Q: What does r²SCAN give for HoTaO4 (P2/c)?
A: The isochoric specific heat at 298 K is 0.276 J/(g K).

Q: What does r2SCAN+SOC give for electrons in the conduction band of delafossite copper gallium oxide?
A: The highest power factor over relaxation time (300 K) is 3.0 ×10¹⁰ W/(m K² s), the highest power factor over relaxation time (600 K) is 8.3 ×10¹⁰ W/(m K² s) and the highest power factor over relaxation time (900 K) is 15 ×10¹⁰ W/(m K² s).